First-principles data

an O vacancy in amorphous In-Ga-Zn oxide (In:Ga:Zn = 10:1:1) (mean over samples) was studied in HSE06 (relaxed in HSE06) (remark: a learned potential made the glass; not checked against measurements), where its percolation barrier for migration, referenced to the deepest site, charge +2 equals 1.30 eV. the gas-phase reaction Mo(cyclo[CH2CHCHCHCHCHCH])(CO)2 + C6H5OH → MoH(cyclo[CH2CHCHCHCHCHCH])(OC6H5)(CO)2 (second reactant: a molecular model of a phenolic hydroxyl; surface modeled: an oxidised carbon mask, or a resist) was studied in PBE0-D3(BJ)//ωB97X-D3(BJ) (remark: not checked against measurements), where its enthalpy barrier at 298 K with respect to the free reactants on the singlet potential energy surface equals -4.1 kJ mol⁻¹. As on O's site in beta-Ga2O3 (C2/m) (threefold (two tetrahedral Ga neighbors) O site, charge +1, no free-carrier scattering, 1e20 defects/cm³, averaged over directions) was studied in PBEsol (partly with r²SCAN force constants) + T-matrix and Boltzmann transport (remark: the same calculation in r2SCAN missed its lab check on dopants that give free carriers; the defect's scattering is probably a little low), where its lattice thermal conductivity (LTC) at T = 200 K equals 18.7 W m-1 K-1, its lattice thermal conductivity (LTC) at T = 400 K equals 9.81 W m-1 K-1 and its lattice thermal conductivity (LTC) at T = 600 K equals 6.80 W m-1 K-1. Within r2SCAN, an O atom (bonded to 3 Ga; 2.63 Å from the defect) at interstitial H (charge -1; as a hydroxyl; nearest metals Zn at 2.4 Å, In at 2.7 Å, Ga at 2.7 Å, Zn at 2.7 Å and In at 2.8 Å) in amorphous multicomponent oxide with In, Ga and Zn cations in a mole ratio of 1:3:2 (remark: such values missed their lab check; a learned potential made the glass; metals trap two of the electrons, and in HSE06 such forms are almost never as stable as charge +1; includes a lasting rearrangement of the glass) is found to have a ¹⁷O quadrupole coupling C_Q (eQV_zz/h) of 5.54 MHz and an EFG asymmetry parameter η of 0.16. Within HSE06 (partly with r²SCAN force constants) + T-matrix and Boltzmann transport, Ta on Hf's site in monoclinic HfO2 (P21/c) (charge +1, no free-carrier scattering, averaged over directions) (remark: the same calculation in r2SCAN missed its lab check on dopants that give free carriers; the defect's scattering is probably a little low; the change in the bonds probably reaches beyond the atoms calculated; the host's anharmonic force constants fit less well than usual) is found to have a critical defect density n$_{c}$ for a 10% loss of lattice thermal conductivity (LTC) at 300 K of 6e+20 cm⁻³. Within transition-state theory on r²SCAN+rVV10 (no better than guessing on published processes), the initial uptake of TiI4 with no inhibitor on Si(100)-(2×1), with one H on each dimer atom versus amorphous SiO2 with 4.1 OH per nm² (precursor at 10 Pa) (remark: this method missed its lab check on sticking probabilities; first steps on ideal surfaces, not a film's selectivity; one patch of a glass that a learned potential made; the limits are for a further step that takes 1 s or no time; the slab has a lower form; this approach missed its lab check on selectivity; uptake on SiO2 may be too low) is found to have a lower-limit uptake-rate ratio of hydrogen-passivated silicon to SiO$_{2}$ at 250 °C (log10 scale) of -15.3, a lower-limit uptake-rate ratio of hydrogen-passivated silicon to SiO$_{2}$ at 400 °C (log10 scale) of -11.7, a lower-limit uptake-rate ratio of hydrogen-passivated silicon to SiO$_{2}$ at 550 °C (log10 scale) of -9.4, an upper limit of log10 selectivity (ratio of uptake rates) for H-terminated Si over SiO$_{2}$ at 250 °C of -9.1, an upper limit of log10 selectivity (ratio of uptake rates) for H-terminated Si over SiO$_{2}$ at 400 °C of -6.9 and an upper limit of log10 selectivity (ratio of uptake rates) for H-terminated Si over SiO$_{2}$ at 550 °C of -5.4. The reaction Mg (adatom) + Ga (top layer) → Mg (top layer) + Ga (adatom) (an adatom's exchange into the top layer) on unpassivated clean GaP(110) surface (1.25 nm² cell) was studied in transition-state theory on rev-vdW-DF2//r²SCAN+rVV10 (remark: not checked against measurements), where its base-10 logarithm of the barrier-crossing rate constant in s⁻¹ at 400 °C equals 5.4, its base-10 logarithm of the barrier-crossing rate constant in s⁻¹ at 550 °C equals 6.8 and its base-10 logarithm of the barrier-crossing rate constant in s⁻¹ at 700 °C equals 7.8. gaseous GaClI2 (name: chlorodiiodogallium) was studied in ωB97M-V//ωB97X-D3(BJ), where its vertical IP equals 9.89 eV.